Computed values

Calculations on tetragonal ordered Mg0.6Zn0.4O (I4/mmm) (at 5 GPa) with PBE+D3 yield a volume of 9.3 Å3/atom.
Calculations on NaBiF2Br2 (P4mm) with DFT-PBE (remark: doubtful) yield a m_h* (harmonic average over directions) of 2.651 mₑ.